First-principles data

substitutional As on Si sites at the (011) twin boundary of MnP-type NiSi, substituting for Si 0.9 Å from the boundary plane, one solute atom per 0.66 nm² by r2SCAN (remark: not checked against measurements) → E_seg relative to a substitutional site in bulk NiSi (negative if bound) -0.08 eV